Calculated properties

According to PET-OMAD-S (machine-learned potential), In3GaAsPSb2 in Cm (-1% biaxial strain in the (001) plane) has an energy difference ΔE with respect to the unstrained lattice of 1.437 meV atom⁻¹ and a direction-averaged in-plane stress σip (positive for tension) of -0.812 GPa.